DFT results

Compound; Symmetry; System; Functional; Remark; Seebeck coefficient at 600 K and a carrier concentration of 1e+18 cm⁻³ [μV K⁻¹]; Seebeck coefficient at 600 K and a carrier concentration of 1e+19 cm⁻³ [μV K⁻¹]; Seebeck coefficient at 600 K and a carrier concentration of 1e+20 cm⁻³ [μV K⁻¹]; Seebeck coefficient at 600 K and a carrier concentration of 1e+21 cm⁻³ [μV K⁻¹]
molybdenum dinitride; P-6m2, hexagonal; electrons as charge carriers; HSE06 + spin-orbit coupling; -; -586; -390; -204; -97
sylvanite (AgAuTe4); -; electrons as charge carriers; r²SCAN + spin-orbit coupling; The undoped crystal's own electrons and holes change the coefficient by 10 μV/K or more up to 10¹⁹ per cm³ at 300 K, up to 10²⁰ at 600 K and up to 10²⁰ at 900 K, and the second set's often at heavier doping and lower temperature too. Those values, of which some even have their sign reversed, hang on the overlap, and on giving electrons and holes the same relaxation time. r2SCAN can close a real gap. HSE06 gives these bands a gap of 0.05 eV; -7; -17; -87; -71